Computed values

| Formula | Space group | System | Theory | Remark | Result |
|---|---|---|---|---|---|
| Al2V2O7 | C2/c | - | HISS | - | calculated energy band gap 3.67 eV |
| Ta3Sn | P4/mmm | neutral antisite Ta on the Sn sublattice, 32-atom host supercell, Ta-rich regime | PBEsol | - | defect formation enthalpy ΔH_f 0.11 eV |
| ordered Sc0.75Ga0.25N | C2/m | Ga-site Si, substitution level 1/4 | HSE06 | - | substitution energy E_sub 0.12 eV |
| Mg2RuGa3 | R-3m | Ga-site Zn, substitution level 1/12 | PBEsol | - | substitution energy E_sub 0.01 eV |
| PtAl | - | (110) film, about 9 Å thick, with Ga for the outermost Al | PBEsol | - | D(E) averaged from about 0.2 eV below to about 0.2 eV above E_F 0.441 states/eV per atom |
| Ag2ZnSiTe4 | I-4 | Si-site Sb, doped with 12.5% antimony | DD-r2SCANH | doubtful | calculated widest band gap in the vicinity of the Fermi level 0.535 eV; calculated highest occupied to lowest unoccupied eigenvalue gap 0.535 eV |
| (010) SrN6 surface | Fddd | thickness t = 5.7 Å | HSE06 | - | calculated energy band gap 5.25 eV |
| (001) Na2Li2HfO4 surface | C2/m | thickness t = 6.1 Å | BEEF-vdW | doubtful: it includes the strain energy of another functional's geometry | E_surf 0.50 J m⁻² |
| BaCu2Al | R-3m | (10-10) surface, 6.2 Å film | r2SCAN | - | E_surf 1.08 J m⁻² |
| (001) Sc2InN3 surface | Cmcm | thickness t = 4.5 Å | LDA | doubtful: it includes the strain energy of another functional's geometry | E_surf 1.27 J m⁻² |
| Ga4NAs3 | Amm2 | neutral vacant As site (site 2 of 2), simulation box of 32 atoms | r2SCAN+SOC | - | D(E) averaged from about 0.4 eV below to about 0.4 eV above E_F 0.093 states/eV per atom |
| SrAgSn6 | P4/mmm | - | r2SCAN | - | D(E) averaged from about 0.4 eV below to about 0.4 eV above E_F 0.396 states/eV per atom |
| (11-20) TaWMo4Al2 surface | R-3m | thickness t = 11.1 Å | PBEsol | - | E_vac − E_F 4.66 eV |
| Zr3RuZn2 | P-3m1 | neutral B in an interstitial position, 36-atom supercell, referenced to the pure elements | vdW-DF2 | doubtful: it includes the strain energy of another functional's geometry | defect formation enthalpy ΔH_f 0.69 eV |
| (100) stannite Cu2CdSiTe4 surface | I-42m | thickness t = 15.2 Å | r2SCAN | - | E_vac − E_CBM 4.67 eV |
| (010) Lu2S2Te surface | Immm | thickness t = 7.8 Å | HISS | - | ionisation energy 6.17 eV |
| Cd3Zn2Se2Te3 | Imm2 | - | HSE06 | - | calculated minimum direct band gap 1.449 eV |
| (010) BaScCuSe3 surface | P2_1/m | thickness t = 6.0 Å | HSE06 | - | calculated minimum direct band gap 1.841 eV |
| Mg2Zn2S3Se | Pm | - | HSE06 | - | calculated widest band gap in the vicinity of the Fermi level 3.380 eV; calculated highest occupied to lowest unoccupied eigenvalue gap 3.380 eV |
| (101) ScTi2Ga4 surface | I4/mmm | thickness t = 4.2 Å | r2SCAN | - | D(E) averaged from about 0.2 eV below to about 0.2 eV above E_F 1.498 states/eV per atom |
| ordered InAs0.2Sb0.8 | Cm | - | MACE-MPA-0+D3(BJ) (machine-learned potential) | - | formation energy per atom -0.06 eV per atom |
| CaPt4Ge2 | P42/mnm | (001) surface, 5.9 Å film | r2SCAN | - | calculated energy band gap 0.00 eV |
| Sr6IrRh | Amm2 | neutral Sr vacancy (site 3 of 4), 24-atom cell, from the pure elements | OFR2 | doubtful: it includes the strain energy of another functional's geometry | defect formation enthalpy ΔH_f 1.40 eV |
| Hf2ZrNbS8 | P3m1 | As substituting for S (site 1 of 8), 1 in 24 | PBEsol+DMFT | - | largest long-lived d-shell local moment in the paramagnetic state 0.283 μ_B; max. instantaneous d moment 1.693 μ_B |
| (10-10) Rh2Pt7 surface | P-31m | thickness t = 12.4 Å | r2SCAN | - | E_vac − E_F 5.05 eV |
| (100) NiAu2In surface | I4/mmm | thickness t = 4.0 Å | HSE06 | - | E_vac − E_F 4.36 eV |
| La4FeCo3Sn4N4 | I-42m | - | MACE-MPA-0 (machine-learned potential) | - | G_Hill 19.49 GPa; modulus of elasticity (Hill average) 54.74 GPa; maximum zone-centre vibrational frequency of the computational cell 418.9 cm-1; enthalpy of mixing ΔH_mix from the P4/nmm end members LaCoSnN and LaFeSnN 12.01 meV/atom; ν_VRH 0.405; aggregate compressional wave velocity V_P 4.000 km s⁻¹ |
| wurtzite magnesium telluride | P6_3mc | Mg-site vanadium, substitution level 1/18 | r2SCAN | - | total spin moment per cell 3 μ_B; maximum atom-resolved spin moment 2.734 μ_B |
| Fe9Se4S4 | I4/mmm | - | PBEsol+DMFT | - | calculated energy band gap 0.00 eV |
| HgAuCu4Sb2S8 | Amm2 | - | LDA | - | D(E) averaged from about 0.4 eV below to about 0.4 eV above E_F 0.344 states/eV per atom |
| AgRhGeS4 | Imma | neutral antisite S on the Ge sublattice, 28-atom supercell, referenced to the pure elements | HSE06 | doubtful: it includes the strain energy of another functional's geometry | defect formation enthalpy ΔH_f 3.40 eV |
| SnGeSi2O8 | P2 | neutral vacant Si site (site 1 of 2), 24-atom supercell, referenced to the pure elements | MACE-MPA-0 (machine-learned potential) | - | defect formation enthalpy ΔH_f 12.36 eV |